DFT results

Calculations on a neutral germanium monovacancy (VGe) (site 4 of 11) in triclinic ordered Sn$_{0.0625}$Ge$_{0.6875}$Si$_{0.25}$ in P1 (32-atom cell) with PBEsol yield a near-Fermi-level density of states (DOS, window half-width ≈ 0.4 eV) of 0.167 states/eV per atom.
With r²SCAN, we obtain for a selenium dopant on a tellurium site (SeTe) (site 1 of 2) in rhombohedral Y$_8$Bi$_3$SbTe$_4$ in R$\bar{3}$m (1 in 8) a lattice constant a of 8.800 Å, a c-axis length of 21.43 Å, a doped-site bond distance d$_{avg}$, averaged over the 6 nearest neighbours of 3.041 Å and an atomic volume change ΔΩ/Ω$_0$ of -1.155 %.
With HSE06, we obtain for orthorhombic HfZrCoNi (110) in Amm2 (3.8 Å film) a computed energy gap of 0.00 eV.
With MGGAC, we obtain for tetragonal Ti$_4$MoIr$_3$ (100) in I4/mmm (10.9 Å film) a work function φ of 4.73 eV.
Calculations on monoclinic Cs$_2$NbBr$_2$I$_4$ (110) in C2/m (20.4 Å film) with PBEsol yield a work function φ of 3.76 eV.
Calculations on a nickel dopant on a magnesium site (NiMg) in ilmenite-type magnesium metagermanate (1 in 8) with PBEsol yield a substitution energy of 4.64 eV.
With HSE06, we obtain for a tin dopant on a germanium site (Sn$_{Ge}$) in tetragonal Li$_2$VGeO$_5$ in P4/nmm (1 in 4) a computed highest occupied to lowest unoccupied eigenvalue gap of 3.325 eV, a M$_{tot}$ per cell of 4 μB and a maximum spin magnetic moment on a single atom of 0.776 μB.
With HSE06, we obtain for Au3VSe4 in P-43m a computed largest energy gap near the Fermi level of 1.252 eV and a computed highest occupied to lowest unoccupied eigenvalue gap of 1.252 eV.
Calculations on tetragonal CaRh$_2$Al$_2$ (100) in P4/mbm (3.7 Å film) with PBEsol yield a work function φ of 4.28 eV.
Calculations on the (11-20) surface of TiNiAl2 in P3m1 (9.8 Å film) with HISS (remark: doubtful: it includes the strain energy of another functional's geometry) yield a surface formation energy of 1.55 J m⁻².
With HSEsol, we obtain for tetragonal Ca$_2$BiAs (110) in P4/mmm (10.0 Å film) a work function φ of 3.90 eV.
Calculations on a neutral copper interstitial defect (Cu$_{i}$) in rhombohedral Ga$_3$Al$_4$P$_6$As in R3m (56-atom cell, from the pure elements) with rev-vdW-DF2 (remark: doubtful: it includes the strain energy of another functional's geometry) yield a defect formation enthalpy ΔH$_f$ of 1.92 eV.